Simulation summary

r²SCAN run on hafnium germanate [#31] (remark: without LO-TO splitting) finished: highest Γ-point phonon frequency = 821 cm^-1
r²SCAN run on Mg3Hg2Se5 [R3m], on the lattice of Cd3Hg2Se5 (remark: without LO-TO splitting) finished: highest Γ-point phonon frequency = 294 cm^-1
r²SCAN+D3(BJ) run on Hf2TiSe3Te3 [#156], at 1 GPa (remark: without LO-TO splitting) finished: highest Γ-point phonon frequency = 276 cm^-1
r²SCAN run on HgZn3Se2Te2 [P3m1], +3% uniaxial strain along [11-20] (remark: without LO-TO splitting) finished: highest Γ-point phonon frequency = 215 cm^-1
PET-OMat-S (machine-learned potential) run on NbW [#227], -2% uniaxial strain along [001] (remark: without LO-TO splitting) finished: highest Γ-point phonon frequency = 246 cm^-1
vdW-DF3-opt1 run on Si3Se4 [#55] (remark: doubtful: it relaxed to a cell whose proportions differ from the given one's by over 8%; without LO-TO splitting) finished: highest Γ-point phonon frequency = 374 cm^-1
PET-MAD-S 1.6 (machine-learned potential) run on Sr2AgO2I [R-3m] (remark: without LO-TO splitting) finished: highest Γ-point phonon frequency = 535 cm^-1
rVV10 run on YTeBr [#59] (remark: without LO-TO splitting) finished: highest Γ-point phonon frequency = 190 cm^-1
r²SCAN run on InB4NP4 [#160], on the lattice of InB4NAs4 (remark: without LO-TO splitting) finished: highest Γ-point phonon frequency = 868 cm^-1
r²SCAN run on Al2B2P3As [P3m1] (remark: without LO-TO splitting) finished: highest Γ-point phonon frequency = 730 cm^-1
r²SCAN run on Cd3Al3Bi3SeS2 [#8] (remark: without LO-TO splitting) finished: highest Γ-point phonon frequency = 396 cm^-1
PBEsol run on WTiV2C4 [#25] (remark: without LO-TO splitting) finished: highest Γ-point phonon frequency = 650 cm^-1
r²SCAN run on Ti6IrBi [#200] (remark: without LO-TO splitting) finished: highest Γ-point phonon frequency = 319 cm^-1
HSE06 run on AgCuZnSiSe4 [#82], +1% biaxial strain in the (100) plane (remark: without LO-TO splitting) finished: highest Γ-point phonon frequency = 414 cm^-1
optPBE-vdW run on Mg2NiCu [#225] (remark: without LO-TO splitting) finished: highest Γ-point phonon frequency = 288 cm^-1
r²SCAN run on LiIBr2 [P63/mmc] (remark: without LO-TO splitting) finished: highest Γ-point phonon frequency = 257 cm^-1